Simulation summary

1. Ti5VIr2 (#115): r2SCAN electronic density of states at the Fermi level N(EF) 0.81 per eV per atom
2. Co3Ge7 (#229): r2SCAN electronic density of states at the Fermi level N(EF) 0.17 per eV per atom
3. BiP2O7 (#14): r2SCAN electronic density of states at the Fermi level N(EF) 0.20 per eV per atom
4. Ti2Fe3Sn2 (#160): r2SCAN electronic density of states at the Fermi level N(EF) 0.70 per eV per atom
5. Ca3MgRh8 (#160): r2SCAN electronic density of states at the Fermi level N(EF) 1.06 per eV per atom
6. Cr32N3 (P2/m): r2SCAN electronic density of states at the Fermi level N(EF) 0.37 per eV per atom
7. Fe2Sb3Te (#6): r2SCAN electronic density of states at the Fermi level N(EF) 0.29 per eV per atom
8. TlAmTe2 (#166): r²SCAN+rVV10 electronic density of states at the Fermi level N(EF) 0.67 per eV per atom
9. Bi2IrO6 (#136): r2SCAN electronic density of states at the Fermi level N(EF) 0.17 per eV per atom
10. Mg3PdZn2 (#123): r2SCAN electronic density of states at the Fermi level N(EF) 0.26 per eV per atom
11. Co2AsTe (#187): r2SCAN electronic density of states at the Fermi level N(EF) 0.52 per eV per atom
12. Tb2Pd2Sn (#127): r2SCAN electronic density of states at the Fermi level N(EF) 0.50 per eV per atom
13. Ba2PtAuN (P4/mmm): r²SCAN+rVV10 electronic density of states at the Fermi level N(EF) 0.39 per eV per atom
14. YMgCu2Ga2 (#164): r2SCAN electronic density of states at the Fermi level N(EF) 0.46 per eV per atom
15. ScPt4Al3 (#166): r2SCAN electronic density of states at the Fermi level N(EF) 0.26 per eV per atom
16. CrCo2Ru (#123): r2SCAN electronic density of states at the Fermi level N(EF) 0.70 per eV per atom